Calculated properties

crystal, system, method, result
the gas-phase ligand exchange PtH(CH3)(CO)2 + BH3 → PtH2(CO)2 + BH2CH3, -, ωB97X-D3(BJ), Pt–C interatomic distance for the bond that reacts in the first reactant 2.09 Å; Pt–C Mayer bond order in the first reactant (reacting bond) 0.86; Hirshfeld charge of Pt in the first reactant 0.19 e; separation between the B and H atoms of the second reactant's reacting bond 1.20 Å; MBO of the reacting B–H bond in reactant 2 0.98; B Hirshfeld charge (reactant 2) 0.18 e
transition state of the gas-phase protolysis Pt(MeCp)(CH3)I2 + HI → Pt(MeCp)I3 + CH4, singlet pathway, ωB97X-D3(BJ), r(Pt–C) for the bond being broken 2.24 Å; Mayer bond index of the breaking Pt···C bond 0.61; r(H–I) for the bond being broken 2.20 Å; Mayer bond index of the breaking H···I bond 0.45; incipient Pt–I bond distance 3.80 Å; Pt–I Mayer bond order (forming bond) 0.08
transition state of the gas-phase protolysis Pt(MeCp)(CH3)3 + CH3CH2OH → Pt(CH3CH2O)(CH3)3 + MeCpH, singlet path; MeCpH: 1-methylcyclopentadiene, ωB97X-D3(BJ), r(Pt–C) for the bond being broken 2.40 Å; Mayer bond index of the breaking Pt···C bond 0.61; r(H–O) for the bond being broken 1.43 Å; Mayer bond index of the breaking H···O bond 0.24; incipient Pt–O bond distance 2.11 Å; Pt–O Mayer bond order (forming bond) 0.40
the reactant complex of the gas-phase protolysis Pt(CH3)(cod)F + HF → Pt(cod)F2 + CH4, "singlet; cod: 1,5-cyclooctadiene", ωB97X-D3(BJ), Pt-C bond length (bond that breaks during the reaction) 2.03 Å; Mayer bond index of the Pt-C bond that the reaction cleaves 0.94; H-F bond length (bond that breaks during the reaction) 0.97 Å; Mayer bond index of the H-F bond that the reaction cleaves 0.84; Pt-F internuclear distance for the bond formed in going from reactants to products 3.72 Å; Mayer bond order of the new Pt–F bond made by the reaction 0.00
the reactant complex of the gas-phase ligand exchange Pt(CH3)2(CO)2 + AlH3 → PtH(CH3)(CO)2 + AlH2(CH3), singlet, ωB97X-D3(BJ), Pt-C bond length (bond that breaks during the reaction) 2.08 Å; Mayer bond index of the Pt-C bond that the reaction cleaves 0.89; Al-H bond length (bond that breaks during the reaction) 1.60 Å; Mayer bond index of the Al-H bond that the reaction cleaves 0.92; Pt-H internuclear distance for the bond formed in going from reactants to products 3.17 Å; Mayer bond order of the new Pt–H bond made by the reaction 0.00